Simulation summary

Compound  System  Theory  Remark  Energy change on adsorption of the intact molecule (negative if bound) [eV]
TiN(111) with a full monolayer of O at the next-layer N lattice sites and 1/3 ML H bonded to O  H2 adsorbed on a full inhibitor layer of trimethoxy(propyl)silane (bound by Si(nPr)(OMe)3 + H* → SiC5H13O2* + CH4O; 1.8 per nm²), surface cell area 1.62 nm²  RPBE//r2SCAN+rVV10  r2SCAN+rVV10 missed its lab check on layers' densities and losses  0.12
(101) surface of α-cristobalite SiO2 with an areal chlorine density of 4.9 nm⁻²  tetrakis(ethylmethylamido)hafnium adsorbed, surface cell area 1.63 nm²  HSE06-D3(BJ)//r2SCAN+rVV10  not checked against measurements  -0.81
amorphous HfO2 with 6.7 OH per nm²  dimethylbis(methylcyclopentadienyl)hafnium adsorbed on a full inhibitor layer of acetylacetone (enol) (bound by Hacac + OH* → C5H7O2* + H2O; 3.3 per nm²), 1.19 nm² cell  optB88-vdW//r2SCAN+rVV10  not checked against measurements; one patch of a glass that a learned potential made  -0.96
amorphous WO3 with 4.1 OH/nm² (model of the native oxide on W)  MoCl5 adsorbed on a full inhibitor layer of acetic acid (bound by AcOH + OH* → C2H3O2* + H2O; 3.4 per nm²), less one molecule per cell,, surface cell area 1.46 nm²  HSE06-D3(BJ)//r2SCAN+rVV10  not checked against measurements; one patch of a glass that a learned potential made  -1.21
amorphous Al2O3 with 7.2 OH per nm²  MoCl5 adsorbed on a full inhibitor layer of 1,2-ethanedithiol (bound by ethanedithiol + OH* → C2H5S2* + H2O; 2.7 per nm²), 1.11 nm² cell  rev-vdW-DF2//r2SCAN+rVV10  not checked against measurements; one patch of a glass that a learned potential made; the reference layer relaxed to a lower form; the slab has a lower form  -1.24
model of the native oxide film on cobalt, wurtzite CoO(0001) with bridging OH at a surface density of 5.7 nm⁻²  MoO2Cl2 adsorbed on a full inhibitor layer of 3-hexyne (bound by hexyne + H* → C6H11*; 2.8 per nm²), less one molecule per cell,, surface cell area 1.40 nm²  rev-vdW-DF2//r2SCAN+rVV10  not checked against measurements; includes a rearrangement of the surface; this method nearly closes the oxide's gap  -1.98
amorphous Ta2O5 with 4.7×10¹⁴ OH/cm²  bis(cyclopentadienyl)dihydridomolybdenum adsorbed, surface cell area 1.27 nm²  optB88-vdW//r2SCAN+rVV10  not checked against measurements; one patch of a glass that a learned potential made; the slab has a lower form  -1.46
clean Ru(10-10) surface  MoO2Cl2 adsorbed on a full inhibitor layer of (dimethylamino)trimethylsilane (bound by SiMe3(NMe2) → SiC5H14N* + ½ H2; 2.2 per nm²), surface cell area 0.92 nm²  rev-vdW-DF2//r2SCAN+rVV10  not checked against measurements; its electronic state is in doubt; r2SCAN+rVV10's magnetism here may be an artefact  -3.40